Relaxed structures from a DFT study of the reaction O-H* + InCp → O-In* + CpH (first ligand exchange) on hydroxylated monoclinic HfO2(-111), with 2.3 terminal OH and 2.3 bridging OH per nm²

They can include metastable forms, forms that only their symmetry keeps from distorting, and reference structures, such as a clean host or a free molecule. Many lattices were held, and may come from another functional. Learned potentials proposed many of the starting structures, and made any amorphous part.

A slab (12 H, 36 Hf and 78 O atoms), relaxed in r2SCAN+rVV10 with the first 45 atoms held:
126
Lattice="11.8704 0 0 -4.9449 11.0328 0 0 0 27.5" pbc="T T F"
H 5.751 0.775 6.004
H 0.148 4.439 6
H 6.411 8.122 6.001
O 6.536 0.742 6.556
O 0.933 4.409 6.553
O 7.196 8.091 6.554
H 7.313 2.317 6.789
H 1.708 5.995 6.787
H -3.897 9.674 6.787
O 7.827 3.063 7.194
O 2.221 6.74 7.193
O -3.384 10.418 7.194
O 10.59 0.437 7.717
O 4.985 4.115 7.717
O -0.62 7.793 7.717
O 4.18 0.523 7.891
O -1.425 4.201 7.891
O 4.84 7.878 7.891
O 1.743 1.992 8.309
Hf 9.5 2.307 8.263
O 8.008 5.67 8.308
Hf 3.895 5.984 8.263
O 2.403 9.348 8.307
Hf -1.71 9.662 8.263
Hf 6.26 0.164 8.485
O 8.253 0.694 8.528
Hf 3.756 2.563 8.468
Hf 0.655 3.841 8.484
O 2.648 4.372 8.528
Hf -1.849 6.241 8.467
Hf 6.92 7.519 8.484
O -2.957 8.05 8.527
Hf 4.416 9.918 8.467
Hf 0.508 0.409 8.787
Hf 6.774 4.087 8.787
Hf 1.168 7.764 8.787
O 5.817 2.116 9.188
O 0.213 5.793 9.187
O 6.478 9.47 9.187
O -0.556 2.245 9.378
O 5.71 5.923 9.378
O 0.104 9.6 9.378
O 8.502 3.201 9.728
O 2.897 6.879 9.728
O -2.708 10.556 9.728
O 3.71 2.787 10.427
O -1.912 6.453 10.435
O 4.373 10.135 10.444
O 6.622 0.143 10.796
O 1.004 3.842 10.769
O 7.284 7.526 10.803
O 0.201 0.289 10.948
O 6.472 3.979 10.938
O 0.863 7.662 10.945
Hf 5.498 1.977 11.288
Hf -0.113 5.657 11.279
Hf 6.155 9.337 11.296
Hf -0.27 2.287 11.533
Hf 5.997 5.967 11.542
O 4.22 0.416 11.551
O -1.39 4.084 11.584
O 4.881 7.77 11.568
Hf 0.376 9.645 11.591
O 9.633 1.659 11.711
O 4.035 5.375 11.706
O -1.603 9.038 11.691
Hf -2.691 10.872 11.735
Hf 8.511 3.478 11.755
Hf 2.901 7.189 11.757
Hf 8.353 0.099 12.004
Hf 2.758 3.813 11.962
Hf -2.85 7.468 12.009
O 1.766 1.83 12.305
O 8.023 5.458 12.351
O 2.413 9.158 12.369
O 7.231 1.94 12.511
O 1.63 5.641 12.491
O -3.971 9.321 12.574
O 4.544 2.988 12.828
O -1.079 6.643 12.828
O 5.192 10.249 12.895
O -0.263 2.588 13.553
O 6.031 6.348 13.579
O 0.366 9.943 13.617
O -2.337 10.965 13.831
O 8.81 3.51 13.919
O 3.216 7.222 13.914
O 2.445 3.695 14.048
O -3.222 7.317 14.111
O 3.089 11.023 14.101
Hf 1.495 1.733 14.454
Hf 7.758 5.352 14.487
Hf 2.085 9.064 14.515
Hf -3.516 9.394 14.734
O 0.239 0.151 14.807
O 5.561 1.394 14.82
Hf 7.558 1.914 14.811
Hf 4.5 3.229 14.788
O 0.014 5.04 14.751
Hf 2.003 5.622 14.791
Hf -1.103 6.836 14.784
Hf 5.176 10.583 14.842
O 6.504 3.78 14.937
Hf -1.252 3.451 15.039
O 0.913 7.433 14.994
Hf 5.015 7.172 15.06
O -1.505 8.8 15.16
O 6.414 8.809 15.197
Hf -0.715 10.834 15.19
O 9.678 1.552 15.417
O 4.082 5.299 15.399
O 3.938 9.013 15.537
O 3.246 1.768 15.565
O -2.347 5.305 15.581
O 0.433 2.683 16.09
O 6.652 6.256 16.135
O 1.05 10.058 16.134
O -2.598 10.426 16.432
H 0.956 3.439 16.478
H 1.565 10.802 16.538
O 1.737 4.973 16.708
H 7.17 6.84 16.698
H 1.916 0.15 16.848
O 7.328 1.368 16.754
H 2.535 4.929 17.243
H 8.141 1.325 17.266

A slab (11 H, 36 Hf, 1 In and 78 O atoms), relaxed in r2SCAN+rVV10 with the first 45 atoms held:
126
Lattice="11.8704 0 0 -4.9449 11.0328 0 0 0 27.5" pbc="T T F"
H 5.751 0.775 6.004
H 0.148 4.439 6
H 6.411 8.122 6.001
O 6.536 0.742 6.556
O 0.933 4.409 6.553
O 7.196 8.091 6.554
H 7.313 2.317 6.789
H 1.708 5.995 6.787
H -3.897 9.674 6.787
O 7.827 3.063 7.194
O 2.221 6.74 7.193
O -3.384 10.418 7.194
O 10.59 0.437 7.717
O 4.985 4.115 7.717
O -0.62 7.793 7.717
O 4.18 0.523 7.891
O -1.425 4.201 7.891
O 4.84 7.878 7.891
O 1.743 1.992 8.309
Hf 9.5 2.307 8.263
O 8.008 5.67 8.308
Hf 3.895 5.984 8.263
O 2.403 9.348 8.307
Hf -1.71 9.662 8.263
Hf 6.26 0.164 8.485
O 8.253 0.694 8.528
Hf 3.756 2.563 8.468
Hf 0.655 3.841 8.484
O 2.648 4.372 8.528
Hf -1.849 6.241 8.467
Hf 6.92 7.519 8.484
O -2.957 8.05 8.527
Hf 4.416 9.918 8.467
Hf 0.508 0.409 8.787
Hf 6.774 4.087 8.787
Hf 1.168 7.764 8.787
O 5.817 2.115 9.188
O 0.213 5.793 9.187
O 6.478 9.47 9.187
O -0.555 2.245 9.378
O 5.71 5.923 9.378
O 0.105 9.6 9.378
O 8.502 3.201 9.728
O 2.897 6.879 9.728
O -2.708 10.556 9.728
O 3.703 2.774 10.436
O -1.907 6.441 10.434
O 4.36 10.125 10.435
O 6.614 0.157 10.779
O 1.006 3.827 10.787
O 7.27 7.507 10.782
O 0.207 0.297 10.939
O 6.47 3.975 10.938
O 0.865 7.652 10.937
Hf 5.49 1.979 11.292
Hf -0.113 5.656 11.294
Hf 6.151 9.335 11.293
Hf -0.268 2.276 11.543
Hf 5.994 5.957 11.543
Hf 0.394 9.635 11.533
O 4.223 0.414 11.597
O -1.381 4.089 11.62
O 4.884 7.77 11.613
O 9.62 1.683 11.678
Hf 8.511 3.495 11.75
O 4.02 5.362 11.687
O -1.585 9.038 11.679
Hf 2.905 7.181 11.759
Hf -2.696 10.85 11.757
Hf 8.356 0.113 11.988
Hf 2.755 3.793 11.988
Hf -2.852 7.473 11.982
O 8.028 5.474 12.35
O 2.422 9.16 12.348
O 1.772 1.796 12.351
O 7.232 1.95 12.514
O 1.634 5.629 12.504
O -3.976 9.304 12.506
O -1.064 6.682 12.837
O 5.205 10.363 12.842
O 4.545 2.991 12.85
O -0.276 2.52 13.573
O 5.983 6.222 13.575
O 0.383 9.926 13.555
O 8.798 3.526 13.916
O 3.196 7.219 13.929
O -2.408 10.881 13.925
O 2.425 3.653 14.084
O -3.19 7.332 14.076
O 3.09 11.028 14.093
Hf 1.479 1.676 14.51
Hf 7.73 5.371 14.505
Hf 2.09 9.064 14.534
O -0.014 5.064 14.723
O 6.235 8.754 14.739
O 5.615 1.412 14.801
Hf 7.593 1.947 14.781
Hf 4.489 3.212 14.814
Hf 1.983 5.609 14.788
Hf -1.12 6.884 14.802
Hf -3.622 9.287 14.791
Hf 5.152 10.571 14.807
O 0.238 0.094 15.004
Hf -1.252 3.469 15.023
O 6.503 3.787 14.979
Hf 4.997 7.15 15.034
O 0.889 7.431 14.972
Hf -0.565 10.806 15.059
O 9.66 1.576 15.404
O 4.051 5.248 15.401
O -1.568 8.91 15.39
O 3.268 1.661 15.58
O -2.344 5.335 15.568
O 3.9 9.047 15.616
O 0.417 2.717 16.092
O 6.678 6.396 16.092
O 1.043 10.015 16.053
H 0.932 3.473 16.488
H 7.192 7.156 16.487
O 1.686 5.026 16.72
O 7.949 8.689 16.72
O 7.413 1.572 16.837
H 8.239 1.829 17.265
H 2.478 4.979 17.264
H -3.128 8.636 17.261
In 2.148 10.53 17.884

A slab (11 H, 36 Hf, 1 In and 78 O atoms), relaxed in r2SCAN+rVV10 with the first 45 atoms held:
126
Lattice="11.8704 0 0 -4.9449 11.0328 0 0 0 27.5" pbc="T T F"
H 5.751 0.775 6.004
H 0.148 4.439 6
H 6.411 8.122 6.001
O 6.536 0.742 6.556
O 0.933 4.409 6.553
O 7.196 8.091 6.554
H 7.313 2.317 6.789
H 1.708 5.995 6.787
H -3.897 9.674 6.787
O 7.827 3.063 7.194
O 2.221 6.74 7.193
O -3.384 10.418 7.194
O 10.59 0.437 7.717
O 4.985 4.115 7.717
O -0.62 7.793 7.717
O 4.18 0.523 7.891
O -1.425 4.201 7.891
O 4.84 7.878 7.891
O 1.743 1.992 8.309
Hf 9.5 2.307 8.263
O 8.008 5.67 8.308
Hf 3.895 5.984 8.263
O 2.403 9.348 8.307
Hf -1.71 9.662 8.263
Hf 6.26 0.164 8.485
O 8.253 0.694 8.528
Hf 3.756 2.563 8.468
Hf 0.655 3.841 8.484
O 2.648 4.372 8.528
Hf -1.849 6.241 8.467
Hf 6.92 7.519 8.484
O -2.957 8.05 8.527
Hf 4.416 9.918 8.467
Hf 0.508 0.409 8.787
Hf 6.774 4.087 8.787
Hf 1.168 7.764 8.787
O 5.817 2.115 9.188
O 0.213 5.793 9.187
O 6.478 9.47 9.187
O -0.555 2.245 9.378
O 5.71 5.923 9.378
O 0.105 9.6 9.378
O 8.502 3.201 9.728
O 2.897 6.879 9.728
O -2.708 10.556 9.728
O 3.697 2.762 10.435
O -1.905 6.445 10.434
O 4.361 10.127 10.433
O 6.61 0.149 10.786
O 1.006 3.828 10.784
O 7.274 7.512 10.779
O 0.206 0.298 10.936
O 6.468 3.973 10.937
O 0.867 7.652 10.94
Hf 5.491 1.979 11.295
Hf -0.112 5.657 11.291
Hf 6.151 9.334 11.289
Hf -0.271 2.279 11.544
Hf 5.998 5.957 11.533
Hf 0.391 9.63 11.548
O 4.225 0.411 11.619
O -1.38 4.091 11.615
O 4.884 7.768 11.598
O 9.624 1.685 11.684
O 4.02 5.358 11.678
O -1.59 9.039 11.68
Hf -2.698 10.853 11.749
Hf 8.51 3.503 11.758
Hf 2.911 7.172 11.76
Hf 8.358 0.117 11.982
Hf 2.753 3.794 11.984
Hf -2.855 7.469 11.985
O 8.025 5.481 12.342
O 1.762 1.795 12.353
O 2.431 9.15 12.353
O 7.239 1.953 12.505
O 1.631 5.626 12.508
O -3.977 9.311 12.512
O 4.541 3.002 12.839
O -1.061 6.683 12.835
O 5.206 10.355 12.836
O -0.285 2.535 13.578
O 5.983 6.236 13.558
O 0.386 9.88 13.58
O 8.803 3.545 13.932
O 3.207 7.205 13.93
O -2.411 10.886 13.921
O 2.415 3.652 14.079
O -3.186 7.342 14.085
O 3.085 11.008 14.078
Hf 1.466 1.69 14.512
Hf 7.691 5.385 14.527
Hf 2.143 9.03 14.513
O 5.588 1.378 14.728
O -0.029 5.069 14.738
Hf 7.585 1.929 14.789
Hf 4.484 3.203 14.805
Hf 1.99 5.607 14.793
Hf -1.108 6.891 14.797
O 6.268 8.772 14.78
Hf -3.601 9.304 14.775
Hf 5.145 10.569 14.796
O 0.234 0.105 14.996
Hf -1.266 3.468 15.034
O 6.494 3.749 14.976
O 0.903 7.445 14.998
Hf -0.594 10.816 15.041
Hf 5.057 7.126 15.071
O 9.654 1.57 15.402
O 4.042 5.229 15.396
O -1.555 8.898 15.365
O 3.261 1.657 15.572
O -2.371 5.382 15.628
O 3.932 9.024 15.587
O 0.412 2.717 16.097
O 6.682 6.353 16.055
O 1.079 10.064 16.097
H 0.926 3.48 16.488
H 1.593 10.819 16.495
O 7.293 1.338 16.72
O 1.683 5.007 16.718
O -3.762 9.036 16.832
H 7.302 9.413 17.203
H 8.089 1.296 17.259
H 2.473 4.952 17.263
In 8.109 6.809 17.745

A slab (11 H, 36 Hf, 1 In and 78 O atoms), relaxed in r2SCAN+rVV10 with the first 45 atoms held:
126
Lattice="11.8704 0 0 -4.9449 11.0328 0 0 0 27.5" pbc="T T F"
H 5.751 0.775 6.004
H 0.148 4.439 6
H 6.411 8.122 6.001
O 6.536 0.742 6.556
O 0.933 4.409 6.553
O 7.196 8.091 6.554
H 7.313 2.317 6.789
H 1.708 5.995 6.787
H -3.897 9.674 6.787
O 7.827 3.063 7.194
O 2.221 6.74 7.193
O -3.384 10.418 7.194
O 10.59 0.437 7.717
O 4.985 4.115 7.717
O -0.62 7.793 7.717
O 4.18 0.523 7.891
O -1.425 4.201 7.891
O 4.84 7.878 7.891
O 1.743 1.992 8.309
Hf 9.5 2.307 8.263
O 8.008 5.67 8.308
Hf 3.895 5.984 8.263
O 2.403 9.348 8.307
Hf -1.71 9.662 8.263
Hf 6.26 0.164 8.485
O 8.253 0.694 8.528
Hf 3.756 2.563 8.468
Hf 0.655 3.841 8.484
O 2.648 4.372 8.528
Hf -1.849 6.241 8.467
Hf 6.92 7.519 8.484
O -2.957 8.05 8.527
Hf 4.416 9.918 8.467
Hf 0.508 0.409 8.787
Hf 6.774 4.087 8.787
Hf 1.168 7.764 8.787
O 5.817 2.115 9.188
O 0.213 5.793 9.187
O 6.478 9.47 9.187
O -0.555 2.245 9.378
O 5.71 5.923 9.378
O 0.105 9.6 9.378
O 8.502 3.201 9.728
O 2.897 6.879 9.728
O -2.708 10.556 9.728
O 3.706 2.779 10.427
O -1.909 6.452 10.434
O 4.372 10.138 10.443
O 6.622 0.139 10.798
O 1.002 3.84 10.769
O 7.284 7.529 10.795
O 0.2 0.292 10.946
O 6.472 3.975 10.937
O 0.866 7.661 10.947
Hf 5.5 1.97 11.283
Hf -0.112 5.658 11.281
Hf 6.155 9.338 11.294
Hf -0.276 2.287 11.53
Hf 6.002 5.966 11.53
O 4.223 0.413 11.561
O -1.393 4.088 11.596
O 4.882 7.771 11.567
Hf 0.377 9.638 11.597
O 9.625 1.666 11.714
O 4.035 5.368 11.695
O -1.601 9.038 11.689
Hf -2.691 10.87 11.735
Hf 8.504 3.491 11.764
Hf 2.908 7.181 11.765
Hf 8.353 0.101 12.003
Hf 2.755 3.813 11.958
Hf -2.852 7.465 12.004
O 1.761 1.83 12.312
O 8.02 5.47 12.349
O 2.423 9.148 12.38
O 7.223 1.943 12.517
O 1.632 5.636 12.493
O -3.97 9.321 12.569
O 4.552 2.991 12.819
O -1.076 6.648 12.828
O 5.191 10.267 12.885
O -0.276 2.579 13.552
O 6.019 6.337 13.554
O 0.373 9.926 13.622
O -2.345 10.957 13.833
O 8.76 3.519 13.939
O 3.228 7.19 13.938
O 2.453 3.694 14.051
O -3.218 7.323 14.106
O 3.086 11.019 14.104
Hf 1.474 1.727 14.455
Hf 7.729 5.419 14.531
Hf 2.1 9.046 14.523
O 0.022 5.035 14.734
Hf -3.513 9.391 14.741
O 0.238 0.154 14.833
O 5.556 1.382 14.806
Hf 7.567 1.907 14.812
Hf 4.475 3.18 14.772
Hf 2.007 5.614 14.812
Hf -1.097 6.831 14.785
Hf 5.168 10.585 14.833
Hf -1.269 3.462 15.028
O 0.919 7.424 15.011
O 6.488 3.77 15.087
Hf 5.082 7.19 15.069
O 6.401 8.827 15.108
O -1.497 8.795 15.153
Hf -0.715 10.812 15.188
O 9.664 1.56 15.413
O 4.1 5.253 15.475
O 3.231 1.75 15.564
O -2.334 5.304 15.578
O 3.941 9.025 15.55
O 0.412 2.691 16.085
O 6.633 6.28 16.08
O 1.053 10.053 16.138
O -2.586 10.411 16.435
H 0.93 3.446 16.479
H 1.561 10.791 16.551
O 1.707 4.973 16.726
O 7.318 1.417 16.772
H 1.93 0.135 16.853
H 8.13 1.358 17.285
H 2.482 4.914 17.291
In 5.871 4.675 17.376

A slab (11 H, 36 Hf, 1 In and 78 O atoms), relaxed in r2SCAN+rVV10 with the first 45 atoms held:
126
Lattice="11.8704 0 0 -4.9449 11.0328 0 0 0 27.5" pbc="T T F"
H 5.751 0.775 6.004
H 0.148 4.439 6
H 6.411 8.122 6.001
O 6.536 0.742 6.556
O 0.933 4.409 6.553
O 7.196 8.091 6.554
H 7.313 2.317 6.789
H 1.708 5.995 6.787
H -3.897 9.674 6.787
O 7.827 3.063 7.194
O 2.221 6.74 7.193
O -3.384 10.418 7.194
O 10.59 0.437 7.717
O 4.985 4.115 7.717
O -0.62 7.793 7.717
O 4.18 0.523 7.891
O -1.425 4.201 7.891
O 4.84 7.878 7.891
O 1.743 1.992 8.309
Hf 9.5 2.307 8.263
O 8.008 5.67 8.308
Hf 3.895 5.984 8.263
O 2.403 9.348 8.307
Hf -1.71 9.662 8.263
Hf 6.26 0.164 8.485
O 8.253 0.694 8.528
Hf 3.756 2.563 8.468
Hf 0.655 3.841 8.484
O 2.648 4.372 8.528
Hf -1.849 6.241 8.467
Hf 6.92 7.519 8.484
O -2.957 8.05 8.527
Hf 4.416 9.918 8.467
Hf 0.508 0.409 8.787
Hf 6.774 4.087 8.787
Hf 1.168 7.764 8.787
O 5.817 2.116 9.188
O 0.213 5.793 9.187
O 6.478 9.47 9.187
O -0.556 2.245 9.378
O 5.71 5.923 9.378
O 0.104 9.6 9.378
O 8.502 3.201 9.728
O 2.897 6.879 9.728
O -2.708 10.556 9.728
O 3.698 2.763 10.435
O -1.905 6.447 10.435
O 4.363 10.13 10.435
O 6.611 0.149 10.786
O 1.005 3.829 10.782
O 7.274 7.512 10.78
O 0.205 0.297 10.938
O 6.47 3.974 10.938
O 0.867 7.653 10.939
Hf 5.492 1.978 11.294
Hf -0.114 5.657 11.293
Hf 6.15 9.334 11.291
Hf -0.271 2.279 11.543
Hf 5.999 5.958 11.533
Hf 0.392 9.631 11.543
O 4.225 0.411 11.619
O -1.382 4.092 11.612
O 4.883 7.769 11.597
O 9.625 1.684 11.687
O 4.02 5.36 11.679
O -1.59 9.038 11.678
Hf -2.7 10.851 11.749
Hf 8.51 3.502 11.759
Hf 2.909 7.173 11.757
Hf 8.36 0.115 11.987
Hf 2.752 3.796 11.982
Hf -2.854 7.469 11.987
O 1.763 1.796 12.35
O 8.027 5.482 12.347
O 2.433 9.151 12.352
O 7.239 1.95 12.504
O 1.629 5.626 12.506
O -3.978 9.306 12.513
O 4.54 3.004 12.837
O -1.061 6.685 12.842
O 5.206 10.347 12.849
O -0.283 2.545 13.575
O 5.987 6.248 13.555
O 0.385 9.876 13.573
O 8.801 3.542 13.929
O 3.197 7.204 13.926
O -2.413 10.881 13.915
O 2.414 3.654 14.076
O -3.176 7.35 14.091
O 3.086 11.008 14.084
Hf 1.464 1.693 14.505
Hf 7.694 5.386 14.531
Hf 2.14 9.031 14.511
O 5.591 1.386 14.724
O -0.031 5.077 14.741
Hf 7.588 1.931 14.789
Hf 4.485 3.207 14.802
Hf 1.983 5.609 14.791
Hf -1.114 6.893 14.806
O 6.275 8.766 14.797
Hf -3.618 9.302 14.78
Hf 5.149 10.567 14.814
O 0.237 0.108 14.979
Hf -1.269 3.472 15.034
O 6.494 3.753 14.971
O 0.898 7.45 15.004
Hf -0.592 10.824 15.023
Hf 5.041 7.128 15.06
O 9.657 1.571 15.401
O 4.037 5.231 15.39
O -1.55 8.931 15.402
O 3.26 1.657 15.568
O -2.367 5.371 15.616
O 3.929 9.016 15.58
O 0.413 2.718 16.092
O 6.648 6.336 16.051
O 1.077 10.072 16.093
H 0.927 3.478 16.486
H 1.592 10.827 16.489
O 7.292 1.35 16.721
O 1.683 5.011 16.719
O -3.798 8.921 16.834
H 8.085 1.305 17.265
H 2.475 4.955 17.262
H -2.974 9.182 17.265
In 7.79 6.829 17.864
